Simulation summary

low-density a-InGaZnO<sub>4</sub> (ρ = 5.24 g/cm³), In atom (bonded to 5 O at 2.06 to 2.24 Å), defect-free, quenched sample 7 / r²SCAN with semicore states (remark: such values missed their lab check, which had only other elements; a learned potential made the glass) / quadrupole coupling constant C_Q of ¹¹⁵In 263 MHz